Computed values

Formula & System & Method & Remark & Result \\
\hline
reaction CH₃OH* + Cl* → CH₃O* + HCl* on Mo(110) precovered with 5.3 Cl per nm² & in-plane cell area 1.12 nm² & rev-vdW-DF2 & this method missed its lab check on clean surfaces' barriers; an adsorbed state may be short-lived; the layer rearranges into a higher form than its reference, and a lower one may exist & reverse activation barrier from the separately adsorbed products 0.23 eV \\
titanium impurity at the CSL Σ5 (210)[001] symmetric tilt boundary in fcc aluminum & area per solute atom of 0.89 nm² & RPBE & the same calculation in r2SCAN missed its lab check; may depend on the cell's size & segregation energy from a substitutional site in bulk Al (negative if bound) (most stable site) -0.12 eV \\
monoclinic hafnium(IV) oxide & strontium–tantalum complex (Sr(Hf)–Ta(Hf)), charge -2, spin 1/2, about C1 symmetry, nucleus: Hf with 7 O at 2.07 to 2.26 Å, 3.41 Å from the atom with the most spin & HSE06 & hardly checked against measurements for such a metal; the isotropic part lacks core polarization & principal ¹⁷⁷Hf hyperfine value (smallest in size) 7.67 MHz; principal ¹⁷⁷Hf hyperfine value (middle in size) 7.78 MHz; principal ¹⁷⁷Hf hyperfine value (largest in size) 8.60 MHz \\
amorphous gallium zinc oxide with an atomic Ga:Zn ratio of 5:1 & O atom (bonded to 3 Ga; 3.50 Å from the defect) at interstitial H (charge +1; as a hydroxyl; nearest metals Ga at 2.4 Å, Zn at 2.6 Å, Ga at 2.6 Å, Zn at 3.1 Å and Ga at 3.1 Å) & r2SCAN & such values missed their lab check; a learned potential made the glass; includes a lasting rearrangement of the glass & quadrupole coupling C_Q of ¹⁷O 5.80 MHz; field-gradient asymmetry η 0.14 \\